DFT results

Calculations on a BaO2(001) [I4/mmm]/RuP2(101) [Pnnm] junction with r2SCAN+rVV10 yield a work of separation of 1.02 J/m², a shortest distance across of 1.59 Å and an interface dipole of -0.65 eV.

With r2SCAN+rVV10, we obtain for Im-3m Fe(110) on 4H SiC(10-10) (remark: this method failed a lab check: work of separation) a work of separation of 3.86 J/m².

With r2SCAN+rVV10, we obtain for a ScAl3(110) [Pm-3m]/ZnSe(110) [F-43m] junction (remark: this method failed a lab check: work of separation) a work of separation of 1.53 J/m².

With r²SCAN, we obtain for a-HfO2 with a Ru3Mo overlayer (remark: a learned potential made the glass) a work function of the parted electrode of 4.283 eV and a unrelaxed work of separation of 2.442 J/m².

Calculations on P-31m CdAs2O6(10-12) on P42/mnm FeF2(001) with r2SCAN+rVV10 with HSE06 band edges yield a valence offset (film less substrate) of -2.90 eV and a conduction offset (film less substrate) of -2.39 eV.

With r2SCAN with HSE06 band edges, we obtain for a-HfO2 with an AgFe overlayer (remark: a learned potential made the glass; doubtful) a hole barrier of 3.893 eV.

Calculations on a MnIr(110) [P4/mmm]/CdP2(100) [Pna21] junction with r2SCAN+rVV10 yield a shortest distance across of 2.33 Å and an interface dipole of 0.93 eV.

As measured, Ti5Si3 on SiC (α) has a Schottky barrier for electrons of 0.9 eV (n-type, polycrystalline silicide contact). With r2SCAN with HSE06 band edges, we obtain for Ti5Si3 on 3C-SiC(110) (remark: this method failed its lab check) an electron barrier of 0.34 eV and a hole barrier of 1.88 eV.